Computed values

formula  symmetry  case  experiment  method  remark  result
orthorhombic TiGe  Pnma  -  -  r2SCAN, from the Fermi surface  -  mean plasma energy ħω_p 2.02 eV
double perovskite Ca2FeWO6  -  -  -  r2SCAN+U  -  atomic volume 11.8 A^3/atom
tetragonal Cu3Al  P4/nmm  (111)-oriented surface  -  r2SCAN  -  work function φ 4.45 eV
LaNbO4  P21/c  -  -  HSE06  -  formation enthalpy -3.24 eV atom⁻¹
orthorhombic YVB4  Pbam  (110)-oriented surface  -  r2SCAN+rVV10  -  work function φ 3.72 eV
InSnSb  P3m1  (01-12) surface  -  RPBE  perhaps lowered by a distortion  surface energy σ 0.20 J m⁻²
orthorhombic Sr23Hf4SnO32  Cmmm  -  -  r2SCAN  -  net spin moment 0.00 μ_B/atom
hexagonal HfMoN2  P63/mmc  (10-12)-oriented surface  -  r2SCAN  -  surface energy σ 0.58 J m⁻²
1T-ZrS2  P-3m1  -  band gap 1.68 eV (1T)  HSE06  -  calculated smallest direct band-gap energy Eg,dir 2.37 eV; calculated energy gap including spin-orbit interaction 1.56 eV
tetragonal CdBe4Te5  I-4  -  -  HSE06  -  calculated smallest direct band-gap energy Eg,dir 3.31 eV; calculated energy gap including spin-orbit interaction 2.55 eV
monoclinic NaHgI3  C2/c  -  -  r2SCAN+rVV10  -  shear modulus G 5 GPa; tensile modulus 13 GPa
monoclinic Ti2VC2  C2/m  -  -  r2SCAN  -  net spin moment 0.00 μ_B/atom